First-principles data

| crystal | system | theory | remark | result |
|---|---|---|---|---|
| SrTiO<sub>3</sub>(001) (tetragonal, SrO-terminated), bare before adsorption of 9.9 HF per nm² | surface unit cell of 1.21 nm² | RPBE//r2SCAN+rVV10 | a rebuilt layer, which a real surface needn't reach | surface-modification-induced change in vacuum level relative to the electrostatic potential at the slab center 2.42 eV |
| hydroxylated monoclinic ZrO<sub>2</sub>(001) surface (7.5 bridging OH/nm²) | C atom (in C7H12HfNO; bonded to 3 H and N; one of 2 alike) of the adsorbed product of the step O-Hf(C5H5)(NMe2)2* + H2O → O-Hf(C5H5)(NMe2)(OH)* + HNMe2 (earlier: HfCp(NMe2)3 binds at O-H and loses NMe2 as HNMe2), at a coverage of 0.93/nm² | PBEsol ΔSCF on r2SCAN+rVV10 geometries | not checked against measurements; the product may have lower forms | C 1s BE shift with respect to C attached to 3 H and one N in the free CpHf(NMe2)3 molecule -0.50 eV |